DFT results

Within LDA, the (10-11) surface of hcp Re in P63/mmc (10.5 Å film) (remark: doubtful: it includes the strain energy of another functional's geometry) is found to have a surface energy per unit area of 3.8 J/m2.
Within LDA, the (010) surface of K4NaCl5 in Immm (12.3 Å film) (remark: doubtful: it includes the strain energy of another functional's geometry) is found to have a surface energy per unit area of 0.2 J/m2.
Within GGA-PBEsol, a (0001) slab of omega-phase Ti (9.3 Å slab) is found to have a surface energy per unit area of 2.1 J/m2. In the lab, Ti (phase not stated) shows a mean surface energy of 1.69 J/m² (at the melting point).
Within GGA-PBE, the (001) surface of TiSe in Pnma (12.5 Å film) (remark: doubtful: this method may have relaxed the cell to another structure than the given one) is found to have a surface energy per unit area of 1.1 J/m2.